Formula; Space group; Case; Functional; Remark; Result
dimerized Si0.5Ge0.5(100) with OH at the Si end and H at the Ge end of each dimer, on alternating sides of the row; -; etch step (*Ge)(*GeH)(*Si)Si(OH) + HF(g) + HF(g) → (*Ge)(*GeH)SiF(OH) + *SiH + HF(g) (HF breaking the Si-Si back bond, with a second HF as the proton's relay), at the Si that starts bonded to O at 1.66, Si at 2.36, Ge at 2.40 and Ge at 2.47 Å, whose 2.36 Å bond breaks, 1.22 nm² cell; r²SCAN+rVV10; one random arrangement of the alloy; Δμ per cell along the outward normal (final minus initial surface, any gaseous product removed) -0.15 e Å
aqueous oxidation of the Si-Si bond of Si(SiH3)F2-SiH3 (a cluster model of silicon) by H2O2 with H3O⁺; -; 3 further explicit waters, etchant at 1 mol/L, its parts already together, multistep oxidation; LC-ωPBE-D3(BJ)/SMD//B3LYP-D4; "this method missed its lab check; in ωB97M-V/SMD it lies below a neighboring minimum, so is no barrier from that side"; Gibbs free energy of the first transition state (Si-O bond formation and H transfer) relative to the separated reactants at 25 °C 46.1 kJ/mol
gas-phase dissociative electron attachment e⁻ + OSiMe3 → SiMe3 + O⁻; -; parent molecule: trimethylsiloxyl radical; B2GP-PLYP-D3(BJ)//ωB97X-D3(BJ); not checked against measurements; 0 K thermochemical threshold energy 3.48 eV
4H-SiC (space group P6₃mc) in which P replaces 2.78% of the Si atoms (1.3×10²¹ cm⁻³); -; periodic array of neutral dopants, site beside 4 C (quasi-cubic), at the undoped r2SCAN lattice, site symmetry 3m, no spin-orbit coupling; LAK on r²SCAN geometries; "not checked against measurements; another form is close in energy, and other methods may prefer it"; number of free electrons donated by each dopant atom 1
gaseous Si(NH3); -; name: amminesilicon; r²SCAN-D4//ωB97X-D3(BJ); the singlet is spin-contaminated, so the true gap is probably about twice this; electronic energy of the singlet state with respect to the triplet state 0.22 eV
polar orthorhombic ZrO2 (space group 29) with a cation-site Ce fraction of 9.38%; -; stress-free, one quasi-random Zr29Ce3O64 cell; LDA; not checked against measurements; "isotropic aggregate bulk modulus, (K_V + K_R)/2 224 GPa; shear modulus (Voigt–Reuss–Hill average) 102 GPa"
a-InGaZnO4 (low density, 5.53 g/cc); -; "O atom (bonded to 2 In and 1 Ga; 2.66 Å from the defect) at interstitial H (charge +1; as a hydroxyl; nearest metals In at 2.5 Å, Zn at 2.6 Å, Zn at 2.8 Å, Ga at 2.9 Å and Zn at 3.2 Å)"; LAK on r²SCAN geometries; "such values missed their lab check; a learned potential made the glass"; NQCC C_Q for ¹⁷O 4.41 MHz
Ba3Pb5; #63; r2SCAN structure, axes b < a < c; PBEsol + Boltzmann transport with a constant mean free path; not checked against measurements; "orbital contribution to the transverse MR ratio (3-axis avg., B·λ = 100 T·nm) 3.3 %; orbital contribution to the transverse MR ratio (3-axis avg., B·λ = 1000 T·nm) 86 %; orbital Δρ/ρ (B ∥ I, three-axis average, Bℓ = 100 T nm) 2.1 %; orbital Δρ/ρ (B ∥ I, three-axis average, Bℓ = 1000 T nm) 34 %"
ionizing collision of an electron with a free HfF molecule yielding Hf + F⁺ + 2e; -; -; B2GP-PLYP-D3(BJ)//ωB97X-D3(BJ); "not checked against measurements; an atom's spin-orbit lowering may be too small"; 0 K thermochemical threshold energy 24.24 eV
bare Ru(0001) versus methylated amorphous SiO2 (a model of SiOCH), with 2.8 Si-CH3 and 1.4 OH per nm²; -; "initial uptake of dicarbonyl(cyclopentadienyl)(ethyl)ruthenium after the inhibitor acetic acid (100 Pa; a layer with a one-molecule gap in each cell wherever it stays, which leaves SiOCH with none), precursor at 10 Pa"; transition-state theory on optB88-vdW//r²SCAN+rVV10 (no better than guessing on published processes); "r2SCAN+rVV10 missed its lab check on sticking probabilities; first steps on ideal surfaces, not a film's selectivity; one patch of a glass that a learned potential made; the slab may have a lower form; this approach missed its lab check on selectivity; uptake on Ru(0001) is rough"; "log10 of the Ru(0001)/SiOCH uptake rate ratio at 150 °C -2.3; log10 of the Ru(0001)/SiOCH uptake rate ratio at 250 °C -3.1; log10 of the Ru(0001)/SiOCH uptake rate ratio at 350 °C -3.5"
L12 Al3Lu; #221; r2SCAN structure; PBEsol + Boltzmann transport with a constant mean free path; not checked against measurements; "orbital contribution to the transverse MR ratio (3-axis avg., B·λ = 100 T·nm) 1.3 %; orbital contribution to the transverse MR ratio (3-axis avg., B·λ = 1000 T·nm) 26 %; orbital Δρ/ρ (B ∥ I, three-axis average, Bℓ = 100 T nm) 0.77 %; orbital Δρ/ρ (B ∥ I, three-axis average, Bℓ = 1000 T nm) 15 %"
dissociative electron capture by gaseous SiF2Br to give SiF2⁻ and atomic bromine; -; -; CCSD(T)//ωB97X-D3(BJ); not checked against measurements; 0 K thermochemical threshold energy 1.60 eV
bare (-111) surface of monoclinic HfO2; -; "C atom (in C2H6N; bonded to 3 H and N; C-N 1.45 Å) of reacted SiMe2(NMe2)2 (split into C4H12NSi (on Hf and O) and C2H6N (on Hf)), coverage 0.76 per nm²"; HSE06 ΔSCF on r²SCAN+rVV10 geometries; "its lab check passed, but had no case like this; other products may be lower"; C 1s core-level binding energy (CLBE, from the surface's pre-adsorption vacuum level, aligned to one measured peak) 290.44 eV
a-InGaO (In:Ga = 3:1); -; "O atom (bonded to 4 In; 3.90 Å from the defect) at interstitial H (charge -1; as a hydroxyl; nearest metals In at 2.6 Å, In at 2.6 Å, In at 2.7 Å, Ga at 2.8 Å and Ga at 2.9 Å)"; r²SCAN; "not checked against measurements; a learned potential made the glass; it may ionize in a larger cell; metals trap two of the electrons, and in HSE06 such forms are almost never as stable as charge +1; without the cell's charged background, about 0.2 eV higher per unit of positive charge; with the core hole its sign may differ"; "initial-state O 1s core-level binding energy shift relative to the O average in the defect-free film 0.52 eV; change in the atom's initial-state O 1s binding energy on introducing the defect 0.00 eV"
aqueous cleavage of the Si-H bond of Si-H at a corner of a ten-atom cage cut from silicon and capped with H, as on a (111) face (a cluster model of silicon) by water; -; 3 further explicit waters, in pure water, associative path; ωB97M-V/SMD//B3LYP-D4; this method missed its lab check; "gas-phase electronic contribution to the activation free energy at 25 °C 145.0 kJ/mol; continuum solvation component of the Gibbs free energy barrier at 25 °C -34.8 kJ/mol; ΔZPVE term in ΔG‡ (25 °C) -9.0 kJ/mol; thermal enthalpy term in the activation free energy at 25 °C -1.3 kJ/mol; entropic component of the activation free energy (−TΔS, 25 °C) 48.6 kJ/mol"
Au (gold); #225; free-standing (111) slab, 2.38 nm thick,, 10 atomic layers; PBEsol on rescaled r²SCAN geometries; this method missed its lab check on elements' work functions; electron work function 5.28 eV
wurtzite zinc(II) oxide; #186; Li_Zn, net spin 1 μB at charge 0 and 0 μB at charge -1; HISS; "this level is far from its measurements; such values missed their lab check"; "vertical optical emission energy, conduction band to defect, charge 0 before capture 1.47 eV; vertical photoionisation energy for hole release from charge state 0 1.99 eV"
am-Ga2O3; -; "O atom (bonded to 4 Ga; to 3 Ga without the defect; 3.56 Å from the defect) at interstitial H (charge -1; as a hydroxyl; nearest metals Ga at 2.4 Å, Ga at 2.5 Å, Ga at 2.5 Å, Ga at 2.6 Å and Ga at 2.7 Å)"; r²SCAN; "not checked against measurements; a learned potential made the glass; metals trap two of the electrons, and in HSE06 such forms are almost never as stable as charge +1; includes a lasting rearrangement of the glass; without the cell's charged background, about 0.2 eV higher per unit of positive charge; with the core hole its sign may differ"; "initial-state O 1s core-level binding energy shift relative to the O average in the defect-free film 0.58 eV; change in the atom's initial-state O 1s binding energy on introducing the defect 0.07 eV"
Al(CH3CH(CH2)CH3)I2 adsorbed on Al-terminated θ-CuAl2(001); -; -; detailed balance with unit sticking on optB88-vdW//rev-vdW-DF2; the same calculation in rev-vdW-DF2 missed its lab check on binding energies; "base-10 logarithm of the desorption rate constant in s⁻¹ at 200 °C -5.0; base-10 logarithm of the desorption rate constant in s⁻¹ at 300 °C -1.0; base-10 logarithm of the desorption rate constant in s⁻¹ at 400 °C 1.8"
first transition state in the aqueous oxidation of the Si-Si bond of SiH2(OH)-Si(SiH3)(GeH3)2 (a cluster model of SiGe) by peracetic acid; -; "3 further explicit waters, etchant at 1 mol/L, multistep oxidation; at this point: Si-O forms and H transfer"; ωB97M-V/SMD//B3LYP-D4; -; "Si-Si Wiberg bond order (bond to the leaving group) 0.89; intrinsic atomic orbital partial charge on the central silicon atom 0.95 e; IAO charge on the leaving Si -0.16 e; Wiberg bond index of the forming Si–O bond 0.40"
beta-Si3N4; P63/m; Ge on Si's site next to a vacancy of N, charge -3, on the N site with 3 Si at 1.73 to 1.74 Å, atom: Si with 3 N at 1.76 to 1.81 Å and 1 Ge at 2.36 Å, 1.7 Å from the defect; HSE06 ΔSCF on r²SCAN geometries; "such values missed their lab check; the frozen core may make Si's shifts 10 to 20% too large"; Si 2p core-level binding energy shift from the defect-free crystal -3.03 eV
ZB indium(III) phosphide; -; Sn_In, charge +1, no free-carrier scattering, 1e20 defects/cm³, 300 K, relaxation-time approximation; PBEsol (partly with r²SCAN force constants) + T-matrix and Boltzmann transport; "the same calculation in r2SCAN missed its lab check on dopants that give free carriers; the defect's scattering is probably a little low"; "ν at 50% cumulative κ_L 1.3 THz; phonon mean free path at 50% cumulative thermal conductivity 570 nm"
carbon-depositing step CCN* → CN* + C* on the (211) face of rhodium; -; -; optB88-vdW//rev-vdW-DF2; the same calculation in rev-vdW-DF2 missed its lab check; activation energy from the adsorbed reactant 0.86 eV
a-InGaO (In:Ga = 1:1); -; O atom (neighbours Ga at 1.89 Å (which has 5 O), Ga at 1.92 Å (4 O), In at 2.26 Å (6 O), In at 2.26 Å (5 O)), defect-free, quenched sample 4, 1 eV broadening, energy scale calibrated to ZnO's measured peak; r²SCAN with half a core hole; "such values missed their lab check; a learned potential made the glass"; "O K-edge onset energy (σ = 0.25 Mb) 532.36 eV; O K-edge XAS centroid (528–548 eV) 538.93 eV; O K-edge XAS peak position (1st of 4 peaks) 533.5 eV; energy position of oxygen K-edge XANES peak 2 of 4 535.5 eV; energy of the 3rd of 4 peaks in the O K-edge XAS spectrum 538.5 eV; position of the 4th of 4 absorption peaks at the O K edge 540.9 eV"